First-principles data

Crystal; Space group; Case; Functional; D(E) averaged from about 0.4 eV below to about 0.4 eV above E_F [states/eV per atom]
Sc4Ru3Pd; P4/mmm; Pt_Pd, site fraction 1/4; PBEsol; 0.584